Simulation summary

r2SCAN+rVV10 run on OH adsorbed on bare IrO2(110), coverage 0.83 per nm², intact (remark: the program warned about an electronic state; the thin slab distorts) finished: shortest O_ads–Ir_surf bond distance = 1.92 Å, shortest hydrogen bond (O-H···O), adsorbate H to acceptor = 2.26 Å, largest Δr(O–H) upon adsorption = -0.001 Å
PBEsol run on α-cristobalite SiO₂(101) surface with 4.9 single silanol groups per nm², band of the Si-O stretch of OH bonded to Hf and Si (one mode per cell) at the reacting site after the step O-HfI3* + NH3 → O-HfI2(NH2)* + HI (earlier: HfI4 binds at O-H and loses I as HI), A_cell = 1.6 nm² (remark: another conformer than in r2SCAN+rVV10; the product may have lower forms) finished: average length of the stretching bonds = 1.682 Å
r2SCAN run on Ti (P63/mmc), S migration by the interstitial mechanism, at the highest saddle for diffusion in three dimensions, S next to 6 Ti, host Ti displaced off the lattice sites (remark: rough, from a coarse k-mesh) finished: relaxation volume ΔV_rel = 18.9 Å³
rev-vdW-DF2 run on CHCHCCH(O)CH2CH2CC adsorbed on Rh(100) (remark: this method missed its lab check) finished: formation energy w.r.t. CH₄(g) + H₂O(g) + H₂(g) = 6.63 eV
r2SCAN on HSE06 geometries run on w-aluminum nitride, vacancy–zirconium complex (V_{N}–Zr_{Al}), charge -1, spin 1/2, about Cs symmetry, nucleus: N with 4 Al at 1.88 to 1.92 Å, 4.12 Å from the atom with the most spin, mean of 2 alike finished: ¹⁴N NQCC = -0.12 MHz, Voronoi atomic spin population ρ = 0.011 electrons
LC-ωPBE-D3(BJ)/SMD//B3LYP-D4 run on cleavage of the Si–N bond of the silicon nitride cluster model Si(NH₂)₃-NH₂ by HF in aqueous solution, no explicit water beyond the model, etchant concentration 1 mol·L⁻¹, associative mechanism (remark: this method missed its lab check; the change with temperature is unreliable; ωB97M-V's Si-N barriers are far below those from measured etch rates) finished: log10(k_Eyring/s⁻¹) per bond at 80 °C with 1 mol/L etchant = 7.3
r2SCAN with semicore states run on amorphous In-Zn-O with In:Zn = 2:1, Zn atom (bonded to 4 O at 1.90 to 2.09 Å) (the higher in coupling of 2 such), sample 7, generated by quenching, no defect introduced (remark: such values missed their lab check; a learned potential made the glass) finished: ⁶⁷Zn quadrupolar coupling constant C_Q = -21.7 MHz
harmonic transition-state theory on optB88-vdW//rev-vdW-DF2 run on reaction NiH(tmeda)Cl* + H* → Ni(tmeda)Cl* + H2* on Al-terminated Ni2Al3(10-11), tmeda: tetramethylethylenediamine (remark: the same calculation in rev-vdW-DF2 missed its lab check on barriers) finished: log10(kf/s⁻¹) at 200 °C, per site at unit coverages = -1.8, log10(kf/s⁻¹) at 300 °C, per site at unit coverages = 0.9, log10(kf/s⁻¹) at 400 °C, per site at unit coverages = 2.8, lg(k_rev/s⁻¹) at 300 °C, site-normalised, unit coverages = 4.3
optB88-vdW//rev-vdW-DF2 run on reaction SiH2I2* → SiHI2* + H* on Si-terminated C54-TiSi2(111) precovered with 3.9 (Cp) per nm², lateral cell area: 1.82 nm² (remark: the same calculation in rev-vdW-DF2 missed its lab check on clean surfaces' barriers; the layer has a lower arrangement that the search missed; the layer rearranges into a higher form than its reference, and a lower one may exist; any barrier to entering the layer is left out; only an estimate, as no saddle converged) finished: saddle-point energy with respect to the gaseous reactant = 0.73 eV
rev-vdW-DF2 run on N₂H₄* → NH₂NH* + H* step on Mo(110) with a PhCH3 precoverage of 1.1 nm⁻², lateral cell area: 1.75 nm² (remark: not checked against measurements) finished: reaction energy E_rxn, non-interacting separate adsorbates = -1.34 eV
RPBE//r2SCAN+rVV10 run on bare GaSb(110) surface, neutral Be atom on Ga's site, lateral cell area of 1.58 nm² (remark: r2SCAN+rVV10 missed its lab check) finished: energy change on moving the atom from the sixth layer to the top layer = 0.45 eV, total-energy difference E_2nd layer − E_6th layer = 0.17 eV, ΔE_seg from layer 6 to layer 3, negative when the atom prefers layer 3 = 0.02 eV, segregation energy from layer 6 to layer 4, negative if favorable = 0.01 eV
a mean-field microkinetic model on r2SCAN+rVV10//rev-vdW-DF2 (worse than guessing on published processes) run on thermal ALD of CoSi2 on Co/Si-terminated CoSi2(110) from Co(CO)3(NO), then Si3H8, doses: 10 Pa for 2 s then 100 Pa for 10 s, with 5 s purges (remark: this model missed its lab check; the model has no sink for the precursor's carbon, so any that stays limits growth; saturation is unsure, as dense layers rebuild the surface; no growth of CoSi2, with solid Si3N4 favoured; that may be false, as this functional puts deposition too far uphill) finished: net number of Co atoms deposited per unit area per cycle at 400 °C = 0.00 atoms/nm², net number of Si atoms deposited per unit area per cycle at 400 °C = 0.0068 atoms/nm²
r2SCAN+rVV10 run on substitutional Ag on the Pd site in a freestanding pentagonal PdS₂ monolayer finished: most stable charge state for EF at midgap = 0.00 e
DD-PBE0 on HSE06 geometries run on 4H-SiC (P63mc), F on C's site next to vanadium (V, which isn't a vacancy) on Si's site, 4H polytype, charge +1, spin 3/2, on the hexagonal site of C and the quasi-cubic site of Si, about C1 symmetry, nucleus: Si with 4 C at 1.85 to 1.89 Å, 3.16 Å from the atom with the most spin (remark: this charge is never the stable one; a state with opposed spins is lower; the ground state is unsure; the isotropic part lacks core polarization) finished: ²⁹Si isotropic hf coupling (Axx + Ayy + Azz)/3 = -11.3 MHz, ²⁹Si anisotropic hyperfine parameter b (with A∥ = a + 2b) = -0.74 MHz
rev-vdW-DF2 run on SiH3N(CH3)2 adsorbed on Ru/Si-terminated CsCl-type RuSi(110) precovered with 12.3 O per nm², 0.97 nm² cell (remark: this method missed its lab check on clean surfaces; the surface itself rearranges; the layer rearranges into a lower form than its reference; an adsorbed state may be short-lived; it may split as it lands; the search may have missed a lower arrangement of the layer; may include a further rebuilding of the surface; it binds differently on the clean surface) finished: change in adsorbate binding energy from the clean surface (positive = weakened, negative = strengthened) = 1.66 eV
PBEsol ΔSCF on r2SCAN+rVV10 geometries run on bare diamond(100), with symmetric dimers (2×1), C atom (in C4H12NSi; bonded to 3 H and Si; one of 2 alike) of reacted SiMe3(NMe2) (split into C4H12NSi (on C) and CH3 (on C)), coverage 0.99 per nm² (remark: its lab check passed, but had no case like this; other products may be lower) finished: C 1s core-level binding energy (CLBE, from the surface's pre-adsorption vacuum level, aligned to one measured peak) = 289.84 eV, XPS chemical shift of C 1s from the substrate component = -1.22 eV